First-principles data

the Σ11 (110) twist grain boundary in fcc Cu by RPBE (remark: the same calculation in r2SCAN missed its lab check) -> specific grain boundary energy 0.763 J m-2
diamond (carbon), substitutional Cl, charge 0, spin 3/2, about C2v symmetry, nucleus: C with 3 C at 1.47 to 1.51 Å and 1 Cl at 1.73 Å, 3.03 Å from the atom with the most spin, mean of 2 alike by PBEsol on HSE06 geometries (remark: the ground state is unsure) -> ¹³C Fermi contact term a 38.3 MHz, ¹³C anisotropic hyperfine parameter b (A∥ = a + 2b) 10.7 MHz, atomic spin population (Voronoi partitioning) 0.267 electrons
sphalerite-type Al₀.₈₃Sc₀.₁₇N with Y occupying 2.08% of the cation sublattice, fully relaxed, single Al₃₉Sc₈YN₄₈ SQS by r2SCAN+rVV10 (remark: not checked against measurements) -> energy relative to the wurtzite phase 76.4 meV per formula unit
coherent rutile TiO₂/SnO₂ multilayer with periodic (001) stacking, 3 and 3 cation planes in turn, stress-free, space group Amm2 by r2SCAN+rVV10 (remark: not checked against measurements) -> mean distance between titanium and its coordinating neighbours 1.960 angstrom, shortest Ti bond length 1.873 angstrom, effective coordination number of Ti 5.8, maximum displacement of titanium atoms from their ideal sites 0.12 angstrom, mean distance between tin and its coordinating neighbours 2.053 angstrom, shortest Sn bond length 2.019 angstrom